* isolated H2S molecule on a freestanding monolayer of hexagonal BN with a four-atom nanopore (one nitrogen atom and its three neighbors missing) whose 6 rim atoms are replaced by oxygen, TS geometry for crossing the membrane: r2SCAN+rVV10 centre-of-mass height above the mid-plane of the sheet 0.19 Å, lateral distance of the center of mass from the defect center 0.16 Å, acute angle between the line from the molecule's S to the mean of its H and the sheet's normal 16 degrees, charge carried by the molecule according to Bader partitioning 0.02 e, d_min(S_mol–O_sheet) 2.67 Å, d_min(H_mol–O_sheet) 2.06 Å
* amorphous InGaZnO4 (a-InGaZnO4), Ga atom (bonded to 4 O; 3.61 Å from the defect) at interstitial H (charge -1; as a hydroxyl; nearest metals Zn at 2.4 Å, Ga at 2.5 Å, Ga at 2.7 Å, Zn at 2.9 Å and Zn at 2.9 Å): r²SCAN (remark: not checked against measurements; a learned potential made the glass; it may ionize in a larger cell; metals trap two of the electrons, and in HSE06 such forms are almost never as stable as charge +1; without the cell's charged background, about 0.2 eV higher per unit of positive charge; with the core hole its sign may differ) initial-state Ga 1s core-level binding energy shift relative to the Ga average in the defect-free film -0.11 eV, initial-state gallium 1s core-electron binding energy minus that of the same atom without the defect -0.06 eV
* perovskite-structured CaSnO3, Pnma symmetry, no applied stress: r2SCAN+rVV10 (remark: not checked against measurements) average distance from Ca to its bonded neighbors 2.429 Å, effective coordination number (ECoN) of Ca 6.5, average distance from Sn to its bonded neighbors 2.062 Å, effective coordination number (ECoN) of Sn 6
* gas-phase reaction Hf(CH3O)3Cp + Si(NH2)4 → Hf(CH3O)2(NH2)Cp + Si(NH2)3(OCH3), second reactant: a molecular model of an amino group; surface modeled: silicon nitride: transition-state theory with Eckart tunneling on ωB97M-V//ωB97X-D3(BJ) (remark: not checked against measurements; another of the model's groups binds in the highest saddle, which may lie too low; overstated, as the saddle lies below the reactants) log10 k at 100 °C (high-pressure limit, k in cm³ molecule⁻¹ s⁻¹) -15.2, log10 k at 200 °C (high-pressure limit, k in cm³ molecule⁻¹ s⁻¹) -15.6, log10 k at 300 °C (high-pressure limit, k in cm³ molecule⁻¹ s⁻¹) -15.8, log10 k at 400 °C (high-pressure limit, k in cm³ molecule⁻¹ s⁻¹) -15.9
* gas-phase dissociative electron attachment e⁻ + AlMeCl2 → AlCl2 + CH3⁻: PBE0-D3(BJ)//ωB97X-D3(BJ) (remark: not checked against measurements) thermochemical threshold at 0 K 3.50 eV
* beta-Ga2O3 (C2/m), C on O's site next to C on O's site, charge -1, at a 3-fold site of O, Ci but nearly C2h symmetry: RPBE at r2SCAN's lattice length of the defect's C-C bond 1.469 Å
* Mg impurity at the fcc Cu Σ9[1-10](111)/(-1-15) asymmetric tilt grain boundary, replacing Cu at the most open boundary site, coverage of one solute atom per 1.00 nm²: r²SCAN (remark: this method missed its lab check) solute segregation energy, referenced to a substitutional site in bulk Cu (negative values favour segregation) -0.47 eV
* Mo(CO)6 on the (110) surface of molybdenum: detailed balance with unit sticking on optB88-vdW//rev-vdW-DF2 (remark: the same calculation in rev-vdW-DF2 missed its lab check on binding energies) desorption rate constant at 200 °C, log10(k/s⁻¹) -27.9, desorption rate constant at 300 °C, log10(k/s⁻¹) -19.6, desorption rate constant at 400 °C, log10(k/s⁻¹) -13.8
* solid Ni(C7H14NS2)2 (C7H14NS2 has SMILES CCCN(CCC)C(=S)[S-]), disordered molecular crystal modeled as ordered, space group P-1, 2 formula units in the primitive cell: rev-vdW-DF2 density ρ 1.459 g cm⁻³, wavenumber of the lowest-lying optical phonon at the Brillouin zone center 31 cm-1
* dissociation of TiF2(NH2) into TiF(NH2) and F in the gas phase: r2SCAN-D4//ωB97X-D3(BJ) (remark: not checked against measurements) BDE at 0 K 6.60 eV
* loss of one I atom from adsorbed SiFI3 to the surface, forming SiFI2* and I*, on Si-terminated NiSi2(111): harmonic transition-state theory on RPBE//rev-vdW-DF2 (remark: the saddle is mainly another motion than the bond's breaking; the reactant is unbound in this method, so this means little) log10 k_fwd (s⁻¹) at 200 °C 8.6, log10 k_fwd (s⁻¹) at 300 °C 9.3, log10 k_fwd (s⁻¹) at 400 °C 9.8
* zirconium (P63/mmc, #194), diffusion of interstitial Cu: PBEsol on r2SCAN geometries (remark: the same calculation in r2SCAN missed its lab check; a lower path may be missing) highest saddle-point energy relative to the substitutional solute 1.33 eV
* amorphous SiO2 with a free OH density of 1.4 nm⁻², etch step (*O)2SiF2 + HF(g) → (*O)SiF3 + *OH (HF breaking the Si-O back bond, with a neighbouring group of the surface as the proton's relay; once the site has reacted with 1 HF), reacting Si: initial d(Si-F) = 1.58, 1.58 Å, d(Si-O) = 1.59, 1.60 Å, 1.60 Å bond broken, 1.45 nm² supercell: rev-vdW-DF2//r2SCAN+rVV10 (remark: r2SCAN+rVV10 missed its lab check on barriers; one patch of a glass that a learned potential made; one site of one small amorphous model; other bonds change too; the surface is metastable, as it has a lower form) activation energy Ea with respect to the adsorbed reactant state 1.28 eV, barrier height relative to the separated reactants 0.88 eV, overall barrier height (largest energy of any state relative to any preceding state) 1.28 eV
* interstitially incorporated O2 molecule in amorphous-phase In2O3, at a void-edge site hosting molecular O2 (S = 1) at q = 0, neither O coordinated to a metal, EF = EC, O2 gas reference: HISS (remark: a learned potential made the glass; not checked against measurements, and a related check on crystals missed; without dispersion; one site in one model; includes a lasting rearrangement of the glass) energy required to form the defect in charge state -2 0.35 eV
* titanium monosilicide (Pnma, #62), random substitution of titanium by silicon, c = 12.0/100 per lattice site, or 24% relative to Ti sites only, static ions, directional average: r2SCAN + Kubo-Greenwood on PBEsol geometries (remark: not checked against measurements; may be somewhat high, as the method gives the perfect crystal a resistivity too; the host has few or slow carriers, so it may be off severalfold; the lattice partly rebuilt itself on relaxing) residual resistivity ρ0 170 micro-ohm cm, specific residual resistivity of the defects ρ0/c 14 μΩ cm per % of sites
* Rh(111) surface, no adsorbates or surface termination groups, reaction Cl* + H* → HCl (ligand's removal by adsorbed hydrogen; following HCl → Cl* + H*), lateral cell area of 0.99 nm²: rev-vdW-DF2//r2SCAN+rVV10 (remark: not checked against measurements; its electronic state is in doubt; r2SCAN+rVV10's magnetism here may be an artefact) reaction energy to the separated products 1.82 eV, ΔE(ads. products), pre-desorption reaction energy 1.50 eV, E_des of the gaseous product 0.32 eV
* clean AlN(10-10), F atom (in F3Si; bonded to Si; one of 2 alike) of reacted SiF4 (split into F3Si (on Al and N) and F (on Al)), areal coverage of 1.08 per square nanometer: PBEsol ΔSCF on r2SCAN+rVV10 geometries (remark: its lab check passed, but had no case like this; other products may be lower) F 1s XPS binding energy referred to the vacuum level of the surface before adsorption and calibrated to a single measured peak 692.06 eV
* khatyrkite (copper dialuminide), point defect Sc_Al: r²SCAN (remark: not checked against measurements) relaxation volume ΔV_rel 7.2 Å^3, rate of change of formation energy with (001) in-plane biaxial tensile strain 10 meV/%, strain derivative of the defect formation energy under uniaxial tension along [100] 3 meV/%
* clean GaAs(110), surface Ga atom (bonded to 3 As, and to O of the adsorbate; 0.5 Å below the adsorbate-free surface's top heavy atom) beside intact adsorbed acetic acid, areal coverage of 0.74 per square nanometer: HSE06 ΔSCF on r2SCAN+rVV10 geometries (remark: its lab check passed, but had no case like this) Ga 2p3/2 relative binding energy (substrate line set to zero) 0.20 eV
* stepped (000-1) surface of 4H-SiC (bilayer step height), all other surface sites capped by H, reaction SiH4(g) → SiH3* + H* (dissociative adsorption; SiH3 goes to the C atom and H to the Si atom) at an atom of a step's edge and a top atom bonded to it (bare Si and bare C), lateral cell area of 2.62 nm²: r2SCAN+rVV10 transition-state Bader charge of the reacting C atom -2.79 e, transition-state Bader charge of the reacting H atom -0.77 e
* amorphous WO3 with 4.1 OH per nm² (a model of tungsten's native oxide), reaction Ru(tmm)(CO)3 → Ru(tmm)(CO)2* + CO (Ru(tmm)(CO)3 = tricarbonyl(trimethylenemethane)ruthenium) at a full inhibitor layer of butylphosphonic acid (bound by BuPO3H2 + OH* → PC4H10O3* + H2O; 1.4 per nm²), 1.46 nm² cell, gas at 10 Pa: transition-state theory on rev-vdW-DF2//r2SCAN+rVV10 (remark: not checked against measurements; an unconfirmed saddle; one patch of a glass that a learned potential made; with estimated vibrations) log10 k_fwd (k_fwd in s⁻¹, adsorbed reactant) at 250 °C -3.7
* aqueous cleavage of the Si-O bond of SiF3-OAs(OH)2 (a cluster model of arsenic-doped oxide) by F⁻, 3 additional explicit H₂O, etchant at 1 mol L⁻¹, associative reaction path: LC-ωPBE-D3(BJ)/SMD//B3LYP-D4 (remark: this method missed its lab check) Gibbs free energy of activation ΔG‡ at 25 °C for the greatest climb from the reactants or any previously reached minimum 33.7 kJ mol⁻¹, log10 of the pseudo-first-order Eyring rate constant per bond in s⁻¹ at 25 °C and 1 mol/L etchant 6.9
* amorphous Al2O3 bearing 7.2 OH groups per square nanometer, surface O atom (bonded to H and 2 Al; donating an H bond to O; 2.5 Å below the adsorbate-free surface's top heavy atom) beside intact adsorbed SiH3Cl, areal coverage of 0.90 per square nanometer: r2SCAN+rVV10 (remark: one small patch, and a learned potential made the glass; the surface is metastable, as it has a lower form; a bond of the surface opens) length of the O–H bond 1.02 Å, minimum bond distance r_min(O–Al) 1.79 Å, maximum O–Al bond length 1.80 Å, H···O distance of the donated hydrogen bond 1.61 Å
* 2L MoS2 (R-type, midpoint of the AbA BcB → AbA CaC path), εxx = εyy = -1%, atomic planes listed from the bottom, A/B/C for anions and a/b/c for cations: DFT-LDA (remark: not checked against measurements) energy relative to AbA BcB stacking 18.63 meV per unit cell, d_int (distance between the layers' facing atomic planes) 3.060 Å
* clean NiAl(110), Si atom (in Cl2HSi; bonded to H and 2 Cl, and to Ni of the surface) of reacted SiHCl3 (split into Cl2HSi (on Ni) and Cl (on Al and Ni)), areal coverage of 1.08 per square nanometer: r2SCAN on r2SCAN+rVV10 geometries (remark: other products may be lower) ground-state q_Bader(Si) 1.97 e, q_Bader(Si) with the core hole (hole charge included) 1.12 e, ΔN_Bader of the adsorbate (core-hole state minus ground state, overestimates charge transfer) 1.09
* isolated Ru adatom on Ta(110) with 25% Zr in the top layer: r2SCAN+rVV10 (remark: the slab's magnetism may be an artefact; the added element's arrangement is assumed) shortest distance to an Ta atom at the transition state of the lowest-barrier hop 2.31 Å, adatom z coordinate at the saddle point of the easiest hop, with the clean surface's topmost atom at z = 0 1.53 Å, net Bader charge at the saddle point of the lowest-energy hopping path -0.97 e, magnitude of the adatom's Hirshfeld spin moment at the transition state of the lowest-barrier hop 0.00 μ_B
* the gas-phase dissociation Zn(iPr)2⁺ → Zn(iPr)⁺ + iPr: ωB97M-V//ωB97X-D3(BJ) (remark: not checked against measurements) energy of dissociation at 0 K 1.61 eV
* titanium disilicide (Cmcm, #63), point defect Ge_Si, Si (4c), 1NN: Si, 2.38 Å: PBEsol + defect scattering theory (remark: not checked against measurements) direction-averaged residual resistivity per atomic percent in the dilute limit 0.516 μΩ cm per at.%
* first transition state in the aqueous cleavage of the Si-O bond of SiF2-O in the ring SiF2O(SiH2O)4 (a cluster model of SiO2) by HF with H3O⁺, 3 further explicit waters, etchant at 1 mol/L, its parts already together, associative path; at this point: Si-F forms and H transfer: B3LYP-D4/C-PCM distance between the central Si and the leaving O 1.611 Å, abs(ν_imag) 173 cm-1, length of the partially formed Si-F bond 2.269 Å, forming bond–leaving group bond angle 81 deg
* yttrium rhodium germanide YRh2Ge2 (I4/mmm, #139), r2SCAN-relaxed structure: PBEsol + Boltzmann transport with a constant mean free path (remark: not checked against measurements) transverse ordinary magnetoresistance Δρ/ρ0 (three-axis mean, B × mean free path = 100 T·nm) 0.85 %, transverse ordinary magnetoresistance Δρ/ρ0 (three-axis mean, B × mean free path = 1000 T·nm) 24 %, longitudinal orbital MR (three-axis average, field × mean free path = 100 T nm) 0.34 %, longitudinal orbital MR (three-axis average, field × mean free path = 1000 T nm) 12 %
* gas-phase reaction WFCl5 → WCl5 + F: PBE0-D3(BJ) W-L bond length in the reactant (L = leaving ligand, bound through F) 1.850 Å, total WMBO to the leaving ligand 0.77, relaxed bond force constant k_relaxed for the bond that dissociates 431 N/m, net Bader charge on the leaving group in the reactant -0.59 e, electronic bond dissociation energy without fragment relaxation 455 kJ mol⁻¹
* Ta(N(CH3)2)5 adsorbed on N-terminated ε-TaN(10-11): detailed balance with unit sticking on r2SCAN+rVV10//rev-vdW-DF2 (remark: the same calculation in rev-vdW-DF2 missed its lab check on binding energies; some starts fell apart, so it may be short-lived) desorption rate constant at 200 °C, log10(k/s⁻¹) -10.0, desorption rate constant at 300 °C, log10(k/s⁻¹) -4.2, desorption rate constant at 400 °C, log10(k/s⁻¹) -0.2